First-principles data

Within PBEsol, a substitutional As impurity at the C site in wurtzite CSi (1 in 24) (remark: doubtful) is found to have a net spin magnetization integrated over the cell of 0.339 μ_B and a largest local spin magnetic moment μ_spin of 0.004 μ_B.